According to r2SCAN+rVV10, the reaction Si-O + H2S → Si-SH + H-O of one molecule with one Si-O bond in amorphous Si<sub>36</sub>O<sub>75</sub>H<sub>6</sub> cell representing SiO<sub>2</sub> with one OH per six silicon atoms (at one 1.61 Å bond picked as typical, with the attacked Si bonded to 4 O, and the leaving O to 2 Si at an angle of 156° to the bond) (remark: the glass is a bond-switching model) has a ZPE correction to the energy of the reactant complex (relative to the isolated molecule and pristine glass) of 0.10 eV, a ZPE(TS) − ZPE(free gas) − ZPE(empty glass) of 0.00 eV and a ΔZPE of reaction (vs. free molecule + bare glass) of 0.13 eV.
According to r2SCAN+rVV10, the reaction Si-H + HCl → Si-Cl + H2 of one molecule with one Si-H bond in hydrogenated a-Si containing 10 atomic percent hydrogen (represented by H<sub>12</sub>Si<sub>108</sub>) (at one 1.49 Å bond picked for a low transition state, with the attacked Si bonded to H at 1.49, Si at 2.40, Si at 2.44 and Si at 2.47 Å, and the leaving H to 1 Si) (remark: a learned potential made the glass; some cells of the glass have a lower form) has a ZPE correction to the energy of the reactant complex (relative to the isolated molecule and pristine glass) of 0.03 eV and a change in zero-point energy on reaction, from the free gas and the empty glass to the reacted glass and the free by-product of -0.08 eV.